DFT-HSE06 predicts that a (100) film of CoNi₂Ta (about 7 Å thick, with Fe for the outermost Co) has a D(E) averaged from about 0.2 eV below to about 0.2 eV above EF of 0.442 states/eV per atom, a spin polarisation near the Fermi level of 24.92 % and a max. atomic spin moment ms of 2.940 Bohr magnetons. DFT-r2SCAN predicts that CuFeZr₃ in C2/m has a D(E) averaged from about 0.2 eV below to about 0.2 eV above EF of 0.914 states/eV per atom. HSE03 predicts that the (110) surface of Ti5Se4 in I4/m (13.6 Å film) has a D(E) averaged from about 0.2 eV below to about 0.2 eV above EF of 0.539 states/eV per atom. HISS predicts that the (010) surface of Ba₃Ge₄ in Immm (5.0 Å film) has a D(E) averaged from about 0.2 eV below to about 0.2 eV above EF of 0.626 states/eV per atom. DFT-PBEsol predicts that GdGe₂Pt₂ in P4/nmm has a D(E) averaged from about 0.2 eV below to about 0.2 eV above EF of 0.617 states/eV per atom, a spin polarisation near the Fermi level of -18.78 % and a max. atomic spin moment ms of 6.994 Bohr magnetons. HSE06+D3(BJ) gives a sheet of HfS₂SnTe₂ in P2/m (1 layer) a D(E) averaged from about 0.2 eV below to about 0.2 eV above EF of 0.099 states/eV per atom. DFT-r2SCAN gives the (010) surface of Hf₃N₆Sc₂Y in C2/m (14.4 Å film) a D(E) averaged from about 0.2 eV below to about 0.2 eV above EF of 0.324 states/eV per atom. r²SCAN+D3(BJ) predicts that the (100) surface of HfTaAg in P4/nmm (13.5 Å film) has a D(E) averaged from about 0.2 eV below to about 0.2 eV above EF of 0.900 states/eV per atom. vdW-DF3-opt1 predicts that the (010) surface of Au₃In₅Sn in Imm2 (13.9 Å film) has a D(E) averaged from about 0.2 eV below to about 0.2 eV above EF of 0.389 states/eV per atom. DFT-PBEsol gives half-Heusler MgPdSb a D(E) averaged from about 0.2 eV below to about 0.2 eV above EF of 0.409 states/eV per atom and a ⟨vF⟩ of 8.201 10⁵ m/s. r²SCAN+SOC gives the (110) surface of ordered Hf₀.₅Zr₀.₅Ge in Pmc2₁ (9.4 Å film) a D(E) averaged from about 0.2 eV below to about 0.2 eV above EF of 0.546 states/eV per atom. DFT-HSE06 predicts that the (101̄1) surface of Co₆Ge₆Li in P6/mmm (3.7 Å film) has a D(E) averaged from about 0.2 eV below to about 0.2 eV above EF of 0.398 states/eV per atom. DFT-PBEsol predicts that the (110) surface of BiInNi in F4̄3m (4.5 Å film) has a D(E) averaged from about 0.2 eV below to about 0.2 eV above EF of 0.515 states/eV per atom. DFT-r2SCAN predicts that the (0001) surface of Ag₃AuPt₂ in P3̄m1 (14.1 Å film) (remark: doubtful) has a D(E) averaged from about 0.2 eV below to about 0.2 eV above EF of 0.368 states/eV per atom. DFT-r2SCAN gives the (110) surface of MgW4Ir5 in P4/mmm (5.9 Å film) (remark: doubtful) a D(E) averaged from about 0.2 eV below to about 0.2 eV above EF of 0.720 states/eV per atom. r²SCAN+rVV10 predicts that the (101̄1) surface of In₂Mg₃Ni₂ in R3̄m (11.5 Å film) has a D(E) averaged from about 0.2 eV below to about 0.2 eV above EF of 0.446 states/eV per atom. DFT-PBEsol predicts that the (110) surface of AlCNb in P4/nmm (6.6 Å film) has a D(E) averaged from about 0.2 eV below to about 0.2 eV above EF of 0.470 states/eV per atom. DFT-r2SCAN gives the (101̄0) surface of Al₃Au₂CuHf₃ in P6̄2m (5.8 Å film) a D(E) averaged from about 0.2 eV below to about 0.2 eV above EF of 0.806 states/eV per atom. SCAN+rVV10 gives the (112̄0) surface of AgSbSn₂ in R3̄m (8.4 Å film) (remark: doubtful) a D(E) averaged from about 0.2 eV below to about 0.2 eV above EF of 0.468 states/eV per atom. DFT-r2SCAN predicts that a sheet of vanadium diselenide (VSe₂) in P6₃/mmc (1 layer) has a D(E) averaged from about 0.2 eV below to about 0.2 eV above EF of 0.487 states/eV per atom, a spin polarisation near the Fermi level of 84.26 % and a max. atomic spin moment ms of 1.314 Bohr magnetons. AM05 gives a (010) film of CuRh₃Zn₂ (about 13 Å thick ({110} on the underlying cubic axes), with Au for the outermost Cu) a D(E) averaged from about 0.2 eV below to about 0.2 eV above EF of 1.236 states/eV per atom. DFT-HSE06 gives NaCl-type americium phosphide (remark: doubtful: the run may have ended in a false, metastable or unconverged electronic or spin state) a D(E) averaged from about 0.2 eV below to about 0.2 eV above EF of 0.752 states/eV per atom and a spin polarisation near the Fermi level of 96.95 %. DFT-HSE06 predicts that the (112̄0) surface of Cu₂PdSn₂ in P6̄m2 (8.8 Å film) (remark: doubtful) has a D(E) averaged from about 0.2 eV below to about 0.2 eV above EF of 0.403 states/eV per atom. DFT (LDA) predicts that AgAuIn₄ in P4/mmm has a D(E) averaged from about 0.2 eV below to about 0.2 eV above EF of 0.351 states/eV per atom. DFT-PBEsol gives the (100) surface of AlHf₄P in I422 (6.5 Å film) a D(E) averaged from about 0.2 eV below to about 0.2 eV above EF of 0.728 states/eV per atom. DFT-r2SCAN predicts that the (010) surface of Pt4Pd3 in Immm (5.9 Å film) has a D(E) averaged from about 0.2 eV below to about 0.2 eV above EF of 1.877 states/eV per atom. DFT-PBEsol predicts that the (100) surface of La2Cu2O5 in Pbam (8.1 Å film) has a D(E) averaged from about 0.2 eV below to about 0.2 eV above EF of 0.421 states/eV per atom. PBEsol+SOC gives Fe₂NpSi₂ in I4/mmm a D(E) averaged from about 0.2 eV below to about 0.2 eV above EF of 1.622 states/eV per atom, a max. atomic spin moment ms of 2.551 Bohr magnetons and a maximum on-site orbital magnetic moment (absolute value) of 2.929 Bohr magnetons. r²SCAN+SOC gives NbO₄V in Cmm2 a D(E) averaged from about 0.2 eV below to about 0.2 eV above EF of 0.401 states/eV per atom, a max. atomic spin moment ms of 1.623 Bohr magnetons and a maximum on-site orbital magnetic moment (absolute value) of 0.038 Bohr magnetons. DFT-r2SCAN gives the (11-20) surface of SrIrNiZn in R3m (8.4 Å film) a D(E) averaged from about 0.2 eV below to about 0.2 eV above EF of 0.679 states/eV per atom. DFT-r2SCAN gives the (11-20) surface of LiSrZnF6 in P312 (10.3 Å film) a D(E) averaged from about 0.2 eV below to about 0.2 eV above EF of 0.919 states/eV per atom. DFT-PBEsol predicts that the (101̄0) surface of IrLa in P6₃/mmc (7.7 Å film) has a D(E) averaged from about 0.2 eV below to about 0.2 eV above EF of 0.463 states/eV per atom.